Simulation summary

unmodified platinum (111), ordered monolayer of the alcohol C18H38O (R-OH → RO* + ½ H2, R = octadecyl), areal density 3.75 nm⁻², 1-molecule supercell by r2SCAN+rVV10 on rev-vdW-DF2 geometries (remark: not checked against measurements) → SAM formation energy per molecule vs the unfunctionalized surface and gas-phase precursor (negative if exothermic) -1.24 eV, WF of the uncoated surface 5.84 eV
bare (10-10) surface of AlN, ordered monolayer of the carboxylic acid C5H10O2 (R-COOH → RCOO* + H*, R = butyl, H* on a surface anion), areal density 4.32 nm⁻², 2-molecule supercell by rev-vdW-DF2 (remark: not checked against measurements) → SAM formation energy per molecule vs the unfunctionalized surface and gas-phase precursor (negative if exothermic) -4.23 eV, area-normalised energy of reaction between the uncoated substrate and the vapour (negative when exothermic) -18.3 eV/nm²
bare (110) surface of RuAl, ordered monolayer of the alkyne C12H5F17 (R-C≡CH → RCC* + ½ H2, R = 1H,1H,2H,2H-perfluorodecyl), areal density 2.66 nm⁻², 1-molecule supercell by r2SCAN+rVV10 on rev-vdW-DF2 geometries (remark: not checked against measurements; r2SCAN+rVV10's magnetism here may be an artefact) → SAM formation energy per molecule vs the unfunctionalized surface and gas-phase precursor (negative if exothermic) -3.36 eV, WF of the uncoated surface 4.81 eV
bare Cu(110), ordered monolayer of the phosphonic acid C12H27O3P (R-PO(OH)2 → RPO3H* + ½ H2, R = dodecyl), 4.46 molecules per nm², 2 per cell by optB88-vdW on rev-vdW-DF2 geometries (remark: not checked against measurements; a thicker slab binds a little more weakly) → SAM formation energy per molecule vs the unfunctionalized surface and gas-phase precursor (negative if exothermic) -3.45 eV